Simulation summary

Crystal, Symmetry, Case, Functional, Remark, Result
kesterite Cu2ZnSnS4, -, substitutional Sb impurity at the Sn site, r2SCAN with HSE06 band edges, -, emission FWHM at room temperature for hole capture in charge state 0 0.21 eV
tetragonal NaLi3SiO4, "I41/a, tetragonal", substitutional Tm impurity at the Na site, r2SCAN with HSE06 band edges, further charges may be stable, emission FWHM at room temperature for hole capture in charge state +1 0.74 eV
monoclinic SrSeO3, "P21/m, monoclinic", interstitial Li, r2SCAN with HSE06 band edges, further charges may be stable, emission FWHM at room temperature for hole capture in charge state 0 0.77 eV
orthorhombic ordered MgTe0.75S0.25, "Pmn21, orthorhombic", S vacancy, r2SCAN+rVV10 with HSE06 band edges, further charges may be stable, FWHM at room temperature of the luminescence from electron capture by a centre of charge +2 0.58 eV
Sb8Se3S9, P-1, interstitial S, r2SCAN+rVV10 with HSE06 band edges, further charges may be stable, FWHM at room temperature of the luminescence from electron capture by a centre of charge +4 0.31 eV
smithsonite (ZnCO3), R-3c, interstitial Zn, r2SCAN with HSE06 band edges, further charges may be stable, emission FWHM at room temperature for hole capture in charge state +1 0.81 eV
tetragonal ordered Mg0.25Cd0.25Zn0.5Se, "I-42m, tetragonal", Zn vacancy, r2SCAN+rVV10 with HSE06 band edges, further charges may be stable, FWHM at room temperature of the luminescence from electron capture by a centre of charge -1 0.39 eV
Sr3P6O6N8, P-3, "S on N's site, site 6g at 0.03 0.33 0.39", r2SCAN with HSE06 band edges, further charges may be stable, emission FWHM at room temperature for hole capture in charge state -1 0.78 eV